Task: estimate the DFT (r2SCAN) result for orthorhombic Mn5Ni (Amm2).
Answer: volume 13 Å³/atom

Q: What does the study of adsorption in HSE06+D4 (starting from r²SCAN's structures) give for the (010) surface of NaNd(SO4)2 (P-1)?
A: The adsorption energy of H2O by HSE06+D4 is -1.05 eV, the adsorption energy of NH3 by HSE06+D4 is -1.17 eV and the adsorption energy of H2O less that of NH3 by HSE06+D4 is 0.11 eV.

Task: estimate the HSE06+D3 result for tetragonal AsOYZn (P4/nmm).
Answer: volume 16 Å³/atom

Q: What does DFT (PBEsol) give for orthorhombic GeHfMo (Pnma)?
A: The shear modulus is 100 GPa and the Young's modulus is 254 GPa.

Q: What does DFT (r2SCAN) give for tetragonal AgNiTi4 (P4/mmm)?
A: The density is 6.27 g/cm³, the energy above competing phases is -2 meV/atom, the cohesive energy is 4.54 eV/atom and the states at Fermi level is 0.68 per eV per atom.

Task: estimate the DFT (r2SCAN) result for monoclinic CdNb2O9Sn3 (Cm).
Answer: energy of formation -2.0 eV/atom

Q: What does r²SCAN+rVV10 give for the (100) face of cubic copper (Fm-3m)?
A: The work function is 4.7 eV.
Measurements on it find a work function of 4.5 eV (single crystal, (100) face).

Task: estimate the DFT (r2SCAN) result for BiInTeO6 (P-31c).
Answer: volume 14 Å³/atom